First-principles data

[optB88-vdW//rev-vdW-DF2] the reaction Hf(CH3)(Cp)* → Hf(CH3)* + (Cp)* on Hf/N-terminated HfN(100) (remark: this method puts whole depositions too far uphill): reaction energy (each species adsorbed separately) = 1.14 eV
[BEEF-vdW on rev-vdW-DF2 geometries] clean alpha-Al2O3 (1-102), ordered monolayer of the amine C18H39N (R-NH2 → RNH2*, R = octadecyl), 2.74 molecules per nm², 2 per cell (remark: this kind of calculation missed its lab check; such changes were mostly too negative): change in work function on coating (the step in the vacuum level, with no band bending) = -1.82 eV
[PBEsol on HSE06 geometries] β-trisilicon tetranitride, iridium at the silicon position (Ir_Si), charge -1, spin 1, about Cs symmetry, nucleus: Si with 4 N at 1.66 to 1.73 Å, 3.17 Å from the atom with the most spin (remark: the ground state is unsure): net spin on the atom (in its Voronoi cell) = 0.027 electrons
[transition-state theory on HSE06-D3(BJ)//r2SCAN+rVV10 with a ωB97M-V cluster correction] (100) silicon with a 2×1 dimer reconstruction and every dimer atom singly F-terminated, etch step (*Si)2(*SiF)SiF + CF2(g) → (*Si)(*SiF)SiF-CF2-*Si (CF2 inserting into the Si-Si back bond), 1.18 nm² cell (remark: r2SCAN+rVV10 missed its lab check on barriers; a barrierless path may exist; a lower path may exist): log10 of the rate of crossing the barrier in s⁻¹ (from the gas at 1 Torr, per free site, 25 °C) = -7.5, log10 of the rate of crossing the barrier in s⁻¹ (from the gas at 1 Torr, per free site, 250 °C) = -4.0, log10 of the rate of crossing the barrier in s⁻¹ (from the gas at 1 Torr, per free site, 600 °C) = -1.9, log10 of the rate constant of crossing the barrier in s⁻¹ (from the adsorbed state, 25 °C) = -0.3, log10 of the rate constant of crossing the barrier in s⁻¹ (from the adsorbed state, 250 °C) = 4.6
[DD-RSH-CAM] t-hafnium dioxide, cobalt at the hafnium position (Co_Hf) (remark: less sure for a partly filled d or f shell; a charge may not be stable; this method missed its lab check): transition level above valence band (-3/-4) = 7.23 eV, transition level below conduction band (-3/-4) = 0.12 eV
[rev-vdW-DF2//r2SCAN+rVV10] Ge(110), with one H on each top Ge atom, etch step Cl2(g) → Cl (on a further Ge) + Cl (on the site's own Ge and its neighbour Ge), with the surface's Ge-Ge and Ge-Ge (the named bond) parted (the first reaction of Cl2 near the Ge-Ge chain bond of (*Ge)(*GeH)2GeCl), 1.36 nm² cell (remark: not checked against measurements): adsorption energy before reaction (negative if bound) = -0.30 eV, reaction energy (from the separated reactants to the product) = -0.86 eV
[ωB97M-V/SMD//B3LYP-D4] scission by aqueous OH⁻ of the Ge–N bond in a GeF3-NHGe(OH)3 cluster modeling the oxidized surface of germanium nitride, 3 further explicit waters, etchant at 1 mol/L, associative path (remark: this method missed its lab check; no saddle was found, so a constrained structure stands in for it): Gibbs energy of the first transition state relative to the separated reactants (Ge-O forms, 25 °C) = -3.1 kJ/mol
[harmonic transition-state theory on rev-vdW-DF2] dissociation of adsorbed RhCl(CO)2 into adsorbed RhCl(CO) and CO on the Al/Rh-terminated RhAl(110) surface bearing 11.9 H atoms per nm², 1.01 nm² cell (remark: this method missed its lab check on clean surfaces' barriers; the saddle has no imaginary mode on a rigid slab; may be too fast, as any rise to the separated fragments isn't counted): log10 of the forward rate constant in s⁻¹ (200 °C) = 2.9, log10 of the forward rate constant in s⁻¹ (300 °C) = 4.7, log10 of the forward rate constant in s⁻¹ (400 °C) = 5.9, log10 of the reaction probability per collision from the gas (300 °C, if the layer doesn't block it) = 0.0
[r2SCAN on r2SCAN+rVV10 geometries] hydroxylated α-cristobalite SiO2(101) (single silanols, 4.9 OH/nm²), C atom (in C4H10GaO3; bonded to 3 H and C; one of 2 alike) of the adsorbed product of the step O-GaEt2* + O3 → O-GaEt(OOOEt)* (earlier: GaEt3 binds at O-H and loses Et as C2H6), coverage 0.61 per nm² (remark: the product may have lower forms): Bader charge of C (ground state) = 0.04 e, Bader charge of C (with the core hole, counting its charge) = -1.11 e, adsorbate's gain of Bader electrons with the core hole (which overstates the charge transfer) = 0.05, range of the initial-state C 1s shifts over the like atoms (highest less lowest) = 0.18 eV
[HSE06-D3(BJ)//r2SCAN+rVV10] H-covered InN(0001)-(2×2) surface with N adatoms, reaction CH3(g) + H* → CH4(g) (abstraction by a radical) at a surface N adatom, 1.30 nm² cell (remark: r2SCAN+rVV10 missed its lab check on barriers; a higher saddle may lie on the way; the barrier may be largely the molecule's release from another site): transition-state energy (relative to the separated reactants) = 0.31 eV, reverse barrier (from the adsorbed products) = 0.32 eV
[optB88-vdW//rev-vdW-DF2] reaction Cu(dmap)2* → Cu(CH3N(CH3)CH2C(CH3)O)(dmap)* + H* on Al-terminated θ-CuAl2(001), dmap: 1-dimethylamino-2-propoxide (remark: this method puts whole depositions too far uphill; a bond is so stretched that an adsorbate may be little more than its pieces): reaction energy (each species adsorbed separately) = 0.16 eV
[r2SCAN ΔSCF on r2SCAN+rVV10 geometries] fluorinated wurtzite ZnO(10-10), with 11.9 F per nm², Cl atom (bonded to Hf, and to 2 Zn of the surface) of intact adsorbed HfCl4, coverage 0.75 per nm² (remark: its lab check passed, but had no case like this; the surface is metastable, as it has a lower form; at best metastable, as a reacted form is lower; a bond of the surface opens): core-level Cl 2p3/2 binding energy (from the vacuum level of the adsorbate-free surface, calibrated to one measured line) = 206.04 eV
[r2SCAN with HSE06 band edges] zirconium orthosilicate (ZrSiO4) in I41/amd, palladium at the zirconium position (Pd_Zr): zero phonon line (electron capture at charge -1) = 3.31 eV, relaxation energy (electron capture at charge -1) = 1.08 eV, mean phonon energy (electron capture at charge -1) = 83 meV, lower bound on the Huang Rhys factor (electron capture at charge -1) = 13.1, classical barrier to nonradiative capture (electron capture at charge -1) = 1.15 eV, emission width at 300 K (electron capture at charge -1) = 0.73 eV
[RPBE on r2SCAN geometries] dimolybdenum nitride (Mo2N) in I41/amd, vanadium interstitial migration (remark: not checked against measurements; the host's order may not be its lowest; the perfect host can distort, which makes this less sure; too small to resolve in some methods): migration barrier (along [010]) = 0.09 eV, migration barrier (in all three dimensions) = 0.46 eV
[r2SCAN ΔSCF] amorphous InGaO_x (In/Ga = 1/1), In atom (with a share of the trapped electrons; neighbours O at 2.08, 2.10, 2.15 and 2.20 Å; nearest metal In at 2.77 Å; 2.77 Å from the defect) at interstitial H (charge -1; as a hydroxyl; nearest metals Ga at 2.5 Å, In at 2.5 Å, In at 2.7 Å, In at 2.7 Å and In at 2.8 Å) (remark: not checked against measurements; a learned potential made the glass; it may ionize in a larger cell; metals trap two of the electrons, and in HSE06 such forms are almost never as stable as charge +1; includes a lasting rearrangement of the glass; without the cell's charged background, about 0.2 eV higher per unit of positive charge): core-level In 3d binding-energy shift (relative to its element's mean in the defect-free film) = -0.35 eV
[r²SCAN] hydrogen interstitial (H_i) in amorphous In-Si oxide with In:Si = 5:1, charge -1, as a hydroxyl whose O is bonded to In at 2.08 Å, In at 2.12 Å, with the next O 1.89 Å from H (remark: a learned potential made the glass; this method's wavenumbers just missed their lab check): harmonic O-H stretch wavenumber = 3535 cm-1, O-H bond length = 0.974 Å, Bader charge of H = 0.60 e
[TASK] interstitial H atom close to the interface between SiO2 and Si(001) (model no. 2), 0.1 Å into the Si from interface 1, bonded to 2 Si at charge +1, bonded to 1 Si at charge -1 (remark: one site in one model; includes a wider rearrangement of the stack; its rebonding leaves an atom further out short of a bond; its depth differs with its charge; the same calculation in HSE06 missed its lab check): transition level above valence band of Si (+1/-1) = 0.51 eV
[PBEsol on HSE06 geometries] m-zirconium oxide, yttrium–carbon defect pair (Y_Zr–C_O), charge +2, spin 1/2, on the O site with 3 Zr at a mean 2.09 Å, about C1 symmetry, nucleus: Zr with 7 O at 2.10 to 2.23 Å, 2.93 Å from the atom with the most spin (remark: the isotropic part lacks core polarization): axial ⁹¹Zr hyperfine coupling b (A∥ = a + 2b) = -2.60 MHz
[B3LYP-D4/C-PCM] the first intermediate in the aqueous cleavage of the Si-N bond of Si(NH2)F2-N(SiH3)2 (a cluster model of silicon nitride) by HF with H3PO4, 3 further explicit waters, etchant at 1 mol/L, its parts already together, associative path; at this point: adduct: Si-N distance (bond to the leaving group) = 1.725 Å
[r²SCAN] amorphous Ga-Zn oxide (Ga:Zn = 1:1), O atom (bonded to 1 Ga and 2 Zn at 1.82 to 1.93 Å), defect-free, quenched sample 6 (remark: such values missed their lab check; a learned potential made the glass): quadrupole coupling C_Q of ¹⁷O = 4.95 MHz, field-gradient asymmetry η = 0.82
[binary-encounter-Bethe (BEB) theory on Hartree-Fock orbitals with an ωB97M-V threshold] gaseous ZnMeBr, name: bromo(methyl)zinc (remark: this method missed its lab check): peak total electron-impact ionization cross section = 9.95 Å²
[HISS] wurtzite GaN in P63mc, As on N's site next to a vacancy of N, net spin 0 μB at charge +1 and 1 μB at charge 0, in a metastable form at charge +1 (remark: such barriers missed their lab check, and real ones can be far lower): Marcus capture barrier (electron capture at charge +1) = 0.00 eV, classical capture barrier from the configuration-coordinate curves (hole capture at charge 0) = 1.93 eV, Marcus capture barrier (hole capture at charge 0) = 1.52 eV
[r²SCAN] gold (Au) in Fm-3m, freestanding (111) thin film (t = 1.19 nm), 5 atomic layers, with 6.8 O atoms/nm² adsorbed in an ordered layer on the top face, 300 K, current along [1-21] (remark: not checked against measurements; partly reconstructed from the ideal cut; the adsorbed layer is unstable against desorbing as molecules): ballistic conductance per width = 9.55 G₀/nm, ballistic conductance per cross-sectional area = 0.621 ×10¹⁵ S/m², ratio to the bulk's ballistic conductance per area = 0.717, ratio to the bulk's conductivity (at the same constant relaxation time) = 0.564, ratio to the clean film's ballistic conductance (along the same crystal direction) = 0.720
[PBEsol ΔSCF on r2SCAN+rVV10 geometries] pristine (010) facet of β-phase Ga2O3, C atom (in C4H10Al; bonded to 2 H, C and Al) of reacted AlEt3 (split into C4H10Al (on Ga and O) and C2H5 (on Ga)), coverage 0.73 per nm² (remark: not checked against measurements; the surface is metastable, as it has a lower form; other products may be lower): core-level C 1s binding-energy shift (relative to C bonded to 2 H, C and Al in gaseous AlEt3) = 0.08 eV